GGA-PBE gives Ca$_2$MgP$_2$O$_8$ (R$\bar{3}$m) (remark: doubtful: the cell and its end members may not have kept one structure) an alloy formation enthalpy from the R$\bar{3}$m parent compounds Ca$_3$P$_2$O$_8$ and Mg$_3$P$_2$O$_8$ of 26.03 meV/atom.